DFT results

A Hf atom (bonded to 5 O at 1.97 to 2.23 Å; bonded to the added O; 2.6 Å into the monoclinic HfO2(001) from the electrode's outer plane) at interstitial O (0.9 Å outside the electrode's outer plane) in a stack of m-phase HfO$_2$(001) film between TiN(111) contacts was studied in r²SCAN (remark: one small model of the interface), where its ground-state net Bader charge on the hafnium atom equals 1.97 e and its electron gain Δn at the core-hole site (bands within ~1 eV of E$_F$) equals 0.66.
Within r²SCAN, Hf on Si's site next to O on N's site in β-Si3N4 (space group P63/m) (charge +1, on the N site with 3 Si at 1.73 Å, atom: Hf with 4 N at 1.97 to 2.76 Å and 1 O at 2.04 Å, part of the defect) is found to have a net Bader charge on Hf in the ground state of 2.34 e.
A Hf atom (bonded to 4 O at 1.94 to 2.16 Å and 1 N at 2.02 Å; 2.0 Å from the defect's centre; 2.9 Å into the monoclinic HfO2(001) from the electrode's outer plane) at an O vacancy (2.0 Å into the monoclinic HfO2(001) from the electrode's outer plane) in a stack of monoclinic HfO2(001) between TaN(001) electrodes was studied in r²SCAN (remark: one small model of the interface; the stack has a lower, rebuilt form; atoms move off their sites), where its ground-state net Bader charge on the hafnium atom equals 2.54 e and its electron gain Δn at the core-hole site (bands within ~1 eV of E$_F$) equals 0.46.
A Hf atom (bonded to 4 N, and to Si and Ni of the surface) of intact adsorbed Hf(NMe2)4 on pristine NiSi(010) in the Pnma setting with b as the smallest lattice parameter (areal coverage of 0.44 per square nanometer) was studied in r²SCAN on r²SCAN+rVV10 geometries (remark: the thin slab distorts; the surface is metastable, as it has a lower form; partly dissociated, with a bond stretched by over 18%), where its net Bader charge of the hafnium atom in the ground state equals 2.23 e, its final-state partial charge on Hf from Bader analysis, including the charge of the core hole equals 1.99 e and its ΔN$_{Bader}$ of the adsorbate (core-hole state minus ground state, overestimates charge transfer) equals 0.95.
Within r²SCAN, copper in an interstitial position neighboring lanthanum at the hafnium position in monoclinic HfO$_2$ (space group P2$_1$/c, No. 14) (charge state -2) is found to have a Bader charge of one Hf atom 2.7 Å from the defect center (higher value of the 2 types at that distance) of 2.57 e, a q$_{Bader}$(Hf) for one atom 2.8 Å from the defect center of 2.55 e, a q$_{Bader}$(O) for one atom 3.2 Å from the defect center of -1.28 e, a q$_{Bader}$(O) for one atom 3.3 Å from the defect center of -1.35 e, a q$_{Bader}$(O) for one atom 3.4 Å from the defect center of -1.35 e and a q$_{Bader}$(O) for one atom 3.5 Å from the defect center of -1.35 e.